| Crystal | Symmetry | Method | Remark | Highest Γ-point phonon frequency [1/cm] |
|---|---|---|---|---|
| Pd7Y | Fm-3m, #225 | GFN1-xTB (tight binding) | without LO-TO splitting | 183 |
| Tl2CuPSe2 | I-4m2, #119 | PET-OMat-S (machine-learned potential) | without LO-TO splitting | 256 |